DFT results

Pt2Ni3CuAl6 (Cm), Ag substituting for Pt (next to 8 Al, 1 Cu, 4 Ni and 1 Pt), 1 in 6 / r2SCAN / average DOS within approximately ±0.4 eV of the Fermi level 0.285 states/eV per atom
cubic In₃Sn (#221), Sn_{In}× center, 32-atom host supercell / LDA (remark: doubtful) / average DOS within approximately ±0.4 eV of the Fermi level 0.506 states/eV per atom